* magnesium telluride (#166), two-dimensional crystal, 2-layer: HSE06+D3 energy of cleavage 0.17 J m-2
* silver sulfide iodide (#146), tellurium-for-iodine substitution, site fraction 1/9: DFT-r2SCAN substitution energy 1.16 eV